Calculated properties

Crystal, Symmetry, Functional, Plasma energy ħω_p [eV], Fermi-surface rms average of v_F [×10⁵ m/s], Electrical resistivity times electron MFP [×10⁻¹⁶ Ω m²], Minimum plasma frequency [eV], Largest principal plasma frequency [eV], ρλ along the most favorable axis [×10⁻¹⁶ Ω m²]
UCuSn, P63/mmc, r²SCAN, 1.40, 2.18, 63.6, 1.09, 1.53, 56.8
Y2PdPtIn4, Amm2, r²SCAN, 3.77, 5.61, 21.0, 2.91, 4.52, 14.8